Calculated properties

[HSE06 on r2SCAN geometries] amorphous InGaZnO4 (cooled at 270 K/ps), Ga atom (bonded to 4 O at 1.80 to 1.91 Å) (the lower in coupling of 2 such), defect-free, quenched sample 1 (remark: such values missed their lab check; a learned potential made the glass; the sign means little, as η is near 1): ⁷¹Ga C_Q = -18.4 MHz